Simulation summary

## wurtzite AlN (space group P63mc), C on N's site next to Ge on Al's site, charge +1, Cs symmetry
RPBE at r2SCAN's lattice results
C–Ge bond length at the defect: 1.887 angstrom

## α-Al2O3 (space group R-3c), C on O's site next to Ge on Al's site, charge -1, C1 symmetry
RPBE at r2SCAN's lattice results
C–Ge bond length at the defect: 1.770 angstrom